Simulation summary

r2SCAN gives a neutral lead monovacancy (site 3 of 4) in Pb7SSe4Te2 (C2/m, #12) (42-atom supercell) an average nearest-neighbor outward relaxation at the defect site of 0.034 angstrom and a max. displacement of host atoms of 0.165 angstrom.
r2SCAN gives a neutral aluminum monovacancy in TaPtAl (F-43m, #216) (24-atom supercell) an average nearest-neighbor outward relaxation at the defect site of 0.034 angstrom and a max. displacement of host atoms of 0.034 angstrom.
HSE06 gives a neutral lead monovacancy in PbCd3SeTe3 (Pmm2, #25) (32-atom supercell) an average nearest-neighbor outward relaxation at the defect site of -0.535 angstrom and a max. displacement of host atoms of 1.147 angstrom.
r2SCAN predicts that a neutral Pd vacancy (site 3 of 5) in ZrPd14Sn (P4/mmm) (32-atom cell) has an average nearest-neighbor outward relaxation at the defect site of -0.025 angstrom and a max. displacement of host atoms of 0.034 angstrom.
r2SCAN predicts that neutral nitrogen on the carbon site in Nb2MoCN2 (P3m1, #156) (24-atom supercell) has an average nearest-neighbor outward relaxation at the defect site of 0.000 angstrom and a max. displacement of host atoms of 0.010 angstrom.
r2SCAN gives a neutral palladium monovacancy (next to 2 Ag and 6 Sn) in Pd2AuAgSn4 (P2/m, #10) (32-atom supercell) an average nearest-neighbor outward relaxation at the defect site of -0.085 angstrom and a max. displacement of host atoms of 0.109 angstrom.
r2SCAN predicts that a neutral Co-on-Al antisite (site 1 of 2) in IrCo5Al2 (Amm2) (32-atom cell) has an average nearest-neighbor outward relaxation at the defect site of -0.043 angstrom and a max. displacement of host atoms of 0.080 angstrom.
r2SCAN gives a neutral Ga vacancy in CaPd4Ga2Al (R-3m) (32-atom cell) an average nearest-neighbor outward relaxation at the defect site of 0.005 angstrom and a max. displacement of host atoms of 0.090 angstrom.
r2SCAN predicts that a neutral carbon monovacancy (site 2 of 6) in ordered W0.5Mo0.5Si2C3 (P3m1, #156) (48-atom supercell) has an average nearest-neighbor outward relaxation at the defect site of 0.216 angstrom and a max. displacement of host atoms of 0.647 angstrom.
PBEsol predicts that a neutral Co-on-V antisite (next to 10 Co and 2 V) in V3Co13 (Amm2) (32-atom cell) (remark: doubtful) has an average nearest-neighbor outward relaxation at the defect site of -0.023 angstrom and a max. displacement of host atoms of 0.089 angstrom.
r2SCAN predicts that a neutral molybdenum monovacancy in ordered TaW0.5Mo0.5N2 (P2/m, #10) (32-atom supercell) has an average nearest-neighbor outward relaxation at the defect site of 0.022 angstrom and a max. displacement of host atoms of 0.123 angstrom.
r2SCAN predicts that neutral tin on the antimony site in ordered CdSnAs1.5Sb0.5 (C2, #5) (32-atom supercell) has an average nearest-neighbor outward relaxation at the defect site of -0.001 angstrom and a max. displacement of host atoms of 0.067 angstrom.